First-principles data

Formula & Theory & Remark & Result \\
\hline
W(110) in contact with Ti-terminated Ti$_3$AlC$_2$(0001) & r2SCAN+rVV10 & - & reversible work per unit area to separate the interface into two free surfaces 5.12 J/m2; min(W$_{sep}$, 2γ_metal) 5.12 J/m2; Young–Dupré contact angle 72.0 °; vertical distance across the interface 2.46 Å \\
Zr(0001) [P6$_3$/mmc]/HfS$_2$(0001) [P$\bar{3}$m1] & r2SCAN+rVV10 & - & shortest nearest-neighbour distance across the interface 2.49 Å; interfacial dipole -0.749 eV \\
DyH$_2$(111) [Fm$\bar{3}$m]/SrF$_2$(111) [Fm$\bar{3}$m], fit 2 & r2SCAN+rVV10 & this method failed a lab check: work of separation & work per unit area to separate the interface into two free surfaces 0.466 J/m2 \\
Os$_3$Hf gate electrode on ZrO$_2$ & DFT (r2SCAN) & a learned potential made the glass; this method failed a lab check: effective work function on HfO₂ & Φ$_m$,eff 4.16 eV \\